Task: estimate the SevenNet-0 (machine-learned potential) result for Ga₃LuO₆ (Cm).
Answer: E_f -2.32 eV per atom

Q: What does PET-MAD-S 1.6 (machine-learned potential) give for ordered Cd₀.₅Hg₀.₅S₀.₅Se₀.₅ (R3m) (pressurized to 1 GPa) (remark: without LO-TO splitting)?
A: The highest-frequency Γ mode without LO–TO splitting is 249 cm-1.

Task: estimate the MACE-MPA-0 (machine-learned potential) result for Mg5STe4 (R3m).
Answer: incompressibility 41 GPa

Task: estimate the MACE-MPA-0 (machine-learned potential) result for AlInMgO₄ (R3m) (+1% axial strain in the [1-100] direction).
Answer: strain energy 0.577 meV/atom and uniaxial stress σ (positive in tension) 1.607 GPa

Task: estimate the DFT-LDA result for Au₂SrO₄ (I4₁/a).
Answer: E_f -1.41 eV per atom

Q: What does GLLB-SC give for wurtzite AlN (biaxially strained by +2% in the (0001) plane)?
A: The calculated electronic band gap is 5.73 eV.
When unstrained AlN (wurtzite, P63mc) is measured, the band gap is 6.2 eV (298 K).

Task: estimate the PET-OMat-S (machine-learned potential) result for Ga2Al2N3As (P3m1).
Answer: E_f -0.61 eV per atom

Task: estimate the GGA-PBE result for Cd₂MnS₃ (I-4m2) (constrained to the MnHg₂S₃ lattice).
Answer: calculated electronic band gap 1.12 eV

Q: What does GGA-PBE give for thortveitite (Sc2Si2O7) (C2/m) (-2% biaxial strain in the (001) plane)?
A: The strain energy is 7.268 meV/atom and the half-trace of the in-plane stress tensor (compression negative) is -4.782 GPa.

Q: What does PET-OMat-S (machine-learned potential) give for B4AsSb3 (Cm) (at 0.5 GPa)?
A: The average volume per atom is 17.2 Å³/atom.

Task: estimate the MACE-MPA-0 (machine-learned potential) result for NiAuMnGe (F-43m).
Answer: c11 106.5 GPa, c12 137.6 GPa and c44 20.02 GPa

Q: What does GGA-PBEsol give for WVO₅ (Pmc2₁)?
A: The N(E) within ~0.4 eV of EF is 0.338 states/eV per atom.